chalcopyrite copper aluminum ditelluride / DFT (LDA) / formation enthalpy: -0.33 eV per atom
MoFeCoSi [F-43m] / DFT-PBEsol / formation enthalpy: -0.22 eV per atom
Zn3Si [Cmmm], same cell size and shape as Cu3Si / BEEF-vdW / near-Fermi-level density of states (DOS, window half-width ≈ 0.2 eV): 0.295 states/eV per atom
HfMoSn2S8 [C2/m], (010) in-plane biaxial strain of -0.75% / optB88-vdW / average volume per atom: 23.0 A^3/atom
Cs2Ag2ZrS4 [C222] / DFT-PBEsol / average electronic part of the relative permittivity: 5.004 / directionally averaged long-wavelength refractive index: 2.237
Fe2CoIr6 [P-31m], +1.5% biaxial strain in the (0001) plane / PET-OMat-S (machine-learned potential) / strain energy: 10.88 meV per atom / mean in-plane stress (negative in compression): 8.299 GPa
Cd2AlAsN4 [Pmn21] / DFT-r2SCAN / calculated density: 6.156 g cm⁻³ / ⟨d_NN⟩: 1.920 Å / lattice parameter a: 6.312 Å / b-axis length: 6.037 Å / c: 5.419 Å / mean interatomic distance between arsenic and its 4 nearest neighbouring atoms: 1.808 Å
Si3Ge2C [Imm2] / DFT-r2SCAN / nearest-neighbor distance averaged over Ge atoms: 2.343 Å
Sn3GeO4 [R3] / SCAN0 (remark: doubtful: it includes the strain energy of another functional's geometry) / mixing energy relative to SnO and GeO in the P213 structure: -4.535 meV per atom
CoInSi [P21/m], +1% biaxial strain in the (010) plane / DFT-HSE06 / lowest q = 0 optical phonon frequency ν_opt (minus sign if imaginary): 107.4 cm-1
Au3Cu5 [Cmmm], (001) in-plane biaxial strain of -2.4% / DFT (LDA) / near-Fermi-level density of states (DOS, window half-width ≈ 0.2 eV): 0.318 states/eV per atom
CsBaBr3 [Pnma] / DFT-PBEsol / formation enthalpy: -2.20 eV per atom
PdPtZn10 [C2/m] / DFT-r2SCAN / mean interatomic distance between palladium and its 12 nearest neighbouring atoms: 2.704 Å / mean interatomic distance between platinum and its 12 nearest neighbouring atoms: 2.704 Å
MgCdSTe [P3m1] / HSEsol / average volume per atom: 28.3 A^3/atom
KRbMg2Ag2Te4 [C222] / DFT-HSE06 / highest Gamma-point phonon wavenumber of the calculated cell: 251.7 cm-1 / mixing energy relative to RbMgAgTe2 and KMgAgTe2 in the I-4m2 structure: 0.724 meV per atom
bismuth oxide [R-3c] / DFT-HSE06 / theoretical E_g: 3.13 eV; vs experiment: Bi2O3 (phase not stated): band gap = 2.8 eV (n-type)